Computed values

Compound & Space group & Case & Method & Remark & Result \\
\hline
initially clean NiSi(010) (Pnma setting, b the shortest axis) after adsorption of 21.3 H/nm² & - & removal of one surface atom as Ni(g), 1.13 nm² surface cell & r2SCAN+rVV10 & not checked against measurements; a rebuilt layer, which a real surface needn't reach; an upper bound; the starting surface has a lower form & energy cost of removal at the easiest site found, with any ligands abstracted from the surface 5.83 eV \\
gaseous SiCl2(py) & - & name: dichloro(pyridine)silicon & B2GP-PLYP-D3(BJ)//ωB97X-D3(BJ) & not checked against measurements & vertical ionization potential 7.96 eV; IE_ad 7.07 eV; electron affinity (vertical) 0.62 eV; adiabatic electron affinity 1.11 eV; first VDE of the corresponding monoanion 1.43 eV \\
gas-phase elimination of an atomic hydrogen anion from SnH(OH)2⁻ to leave Sn(OH)2 & - & - & ωB97M-V//ωB97X-D3(BJ) & not checked against measurements & dissociation energy at 0 K 2.53 eV \\
amorphous HfO$_{2}$ with 6.7 OH per 100 Å² of surface & - & reaction [C6H5N]H* + Ru(EtCp)2 → [C6H5N]Ru(EtCp)* + EtCpH (Ru(EtCp)2 = bis(ethylcyclopentadienyl)ruthenium) at a full inhibitor layer of aniline (bound by aniline + OH* → C6H6N* + H2O; 4.2 per nm²), less one molecule per cell,, cell footprint 1.19 nm², gas pressure set to 10 Pa & transition-state theory on optB88-vdW//r2SCAN+rVV10 & not checked against measurements; one patch of a glass that a learned potential made; with estimated vibrations & log10 of the net turnover frequency in s⁻¹ at 150 °C, neglecting competing reactions -21.9; log10 of the net turnover frequency in s⁻¹ at 250 °C, neglecting competing reactions -18.1; log10 of the net turnover frequency in s⁻¹ at 350 °C, neglecting competing reactions -15.5 \\
amorphous organosilica (SiCOH) with a quarter of its siloxane linkages replaced by Si-CH$_{2}$-Si (represented by Si$_{32}$C$_{16}$O$_{48}$H$_{32}$) & - & one Kr atom & transition-state theory on r2SCAN on r2SCAN+rVV10 geometries & not checked against measurements; the glass is a bond-switching model; may hold only below about 10^5 Pa; uncertain by an order of magnitude or more; a real film may be far more permeable & median log10 gas permeability over 5 cells (mol·m⁻¹·s⁻¹·Pa⁻¹, dilute limit, 25 °C) -34.2 \\
alpha-Al2O3 & R-3c & interstitial Fe, charge +3, spin 1/2, about Ci symmetry, nucleus: O with 1 Fe at 1.88 Å and 4 Al at 1.91 to 2.15 Å, 1.88 Å from the atom with the most spin, mean of 2 alike & r2SCAN on HSE06 geometries & - & ¹⁷O C$_{Q}$ -3.06 MHz; Voronoi spin population of the atom 0.009 electrons \\
interstitial H near the interface of HfO2/SiO2 on Si0.75Ge0.25(001) strained to Si & - & 1.6 Å into the amorphous SiO2 from interface 1, the upper (001) face of Si0.75Ge0.25 against SiO2, bonded to 1 O at charge +1, bonded to 1 Si at charge -1, Fermi level at the VBM of Si0.75Ge0.25, against H2 molecules & DFT-HSE06 & one site in one model; a lower state of another sort isn't counted; not checked against measurements & defect formation energy in charge state 0 2.42 eV \\
CH$_{2}$NH* → CH$_{2}$N* + H* on the Al-terminated θ-CuAl$_{2}$(001) surface & - & - & RPBE//rev-vdW-DF2 & - & E$_{a}$ from the adsorbed reactant 1.42 eV; transition-state energy relative to the gas-phase reactant -0.47 eV \\
bare Mo(110) & - & reaction PhPO3H2 → C6H6O3P* + H* (by O-H scission; PhPO3H2 = phenylphosphonic acid), 1.12 nm² cell, gas at 10 Pa & transition-state theory on rev-vdW-DF2//r2SCAN+rVV10 & this method missed its lab check on sticking probabilities & log10 of the net turnover frequency in s⁻¹ at 150 °C, neglecting competing reactions 4.3; log10 of the net turnover frequency in s⁻¹ at 250 °C, neglecting competing reactions 4.3; log10 of the net turnover frequency in s⁻¹ at 350 °C, neglecting competing reactions 4.2; log10 of the net turnover frequency in s⁻¹ at 450 °C, neglecting competing reactions 4.2 \\
Sc(CH$_{3}$C(CH$_{2}$)CH$_{3}$)Cl$_{2}$* on Al–Sc-terminated Al$_{3}$Sc(111) & - & - & RPBE//rev-vdW-DF2 & the same calculation in rev-vdW-DF2 missed its lab check & formation energy relative to Sc(s), CH$_{4}$(g), HCl(g) and H$_{2}$(g) -0.81 eV \\
monoclinic ZrO$_{2}$ & - & $\mathrm{Ru_{Zr}}$, spin state with total moment 0 μB for defect charge -2 and 1 μB for defect charge -3 & HISS & one charge is never the lowest (negative U); this method missed its lab check & (2−/3−) level relative to the valence band maximum 5.87 eV; (2−/3−) level's depth below the conduction band minimum 0.27 eV \\
Si(111) with singly terminated top-layer atoms (2.6 per nm² carrying Br instead of H, any others keeping H) & - & recoil ejection of Br from the surface, primary knock-on atom Br in the topmost position, 1 Br–Si bond to the slab, directed along the normal toward vacuum, 1.15 nm² cell, 0 K & DFT-r2SCAN & this method missed its lab check on differences between elements' cohesive energies & neutral Br removal energy at frozen geometry 3.68 eV \\
H interstitial in amorphous InGaZnO$_{4}$ (cooling rate 3 K/ps) & - & sample-averaged, Fermi level at the conduction band minimum (n-type limit), ½H$_{2}$ reference & DFT-HSE06 & a learned potential made the glass; not checked against measurements & defect formation energy at the lowest-energy site, q = +1 -0.95 eV; formation energy at the energetically preferred site for net charge -1, taking only the hydride form for the -1 state 0.81 eV \\
the Σ31 (7-32)[11-2] symmetric tilt grain boundary in fcc Rh & - & - & LAK + Landauer transport & the same calculation in r2SCAN missed its lab check & areal resistance 0.324 fΩ m²; R̄ 43.4 %; ballistic Landauer conductance per unit area 1.342 ×10¹⁵ S/m² \\
wurtzite AlN & - & $\mathrm{V_{Al}}$-$\mathrm{H_{i}}$ pair, charge 0, spin 1, about Cs symmetry, nucleus: Al with 4 N at 1.84 to 1.92 Å, 4.55 Å from the atom with the most spin & DD-PBE0 on HSE06 geometries & - & ²⁷Al nuclear quadrupole coupling constant (NQCC) -5.26 MHz; Voronoi spin population of the atom 0.002 electrons \\
amorphous Ga-Zn oxide (Ga:Zn = 1:1) & - & Zn atom (neighbours O at 1.90, 1.93 and 1.94 Å; nearest metal Ga at 2.82 Å; 2.62 Å from the defect) at an O vacancy (charge +1; the missing O was bonded to 2 Ga and 1 Zn; nearest metals Ga at 1.8 Å, Ga at 1.9 Å, Zn at 2.6 Å, Ga at 3.5 Å and Ga at 3.8 Å) & LAK on r2SCAN geometries & a learned potential made the glass; this form is never the stable one in HSE06 & spin-up minus spin-down s-electron count in the atomic PAW sphere -0.001 electrons; p-orbital spin population in the atom's PAW sphere 0.000 electrons; d-orbital spin population in the atom's PAW sphere 0.003 electrons \\